Simulation summary

Compound; Symmetry; System; Theory; Remark; Substitution energy [eV]
rhombohedral Y3In3TiS8; R-3m; point defect Se_S (5-fold site), site fraction 1/16; DFT-r2SCAN; -; 0.28
rhombohedral Au3Sb2; R-3m; point defect Pb_Sb, site fraction 1/14; r2SCAN+SOC; doubtful: it includes the strain energy of another functional's geometry; 0.00
monoclinic Ca4Au5Si3; Cm; point defect Ge_Si (site 3 of 3), site fraction 1/9; DFT-r2SCAN; -; -0.15
triclinic Ba2Mg2Ga; P-1; point defect Cd_Ga, site fraction 1/6; PET-MAD-S 1.6 (machine-learned potential); -; 0.27
MgRu2Ge2; P4/mbm; Au substituting for Ru, 1 in 12; BEEF-vdW; doubtful: it includes the strain energy of another functional's geometry; 1.40
cubic Mn; Fm-3m; point defect Fe_Mn, site fraction 1/27; DFT-HSE06; doubtful: the cell isn't fully relaxed; 2.00
SrLa2S2F4; I4/mmm; Ba substituting for La, 1 in 10; DFT-r2SCAN; -; 2.78
X1-La2SiO5; -; point defect Lu_La (8-fold site), site fraction 1/8; SevenNet-l3i5 (machine-learned potential); -; 0.43
Zr2GaC; R3m; Ge substituting for Ga, 1 in 7; DFT-HSE06; -; -0.36
monoclinic K2SnZrSe4; P2/m; point defect Hf_Zr, site fraction 1/4; mBEEF; -; 0.31
hexagonal CaPt4Al6; P-6m2; point defect Hg_Al (5-fold site), site fraction 1/18; DFT-r2SCAN; -; 1.89
hexagonal Ba3Al5; P63/mmc; point defect Ga_Al (3-fold site), site fraction 1/20; MS-B86bl; doubtful: it includes the strain energy of another functional's geometry; -0.42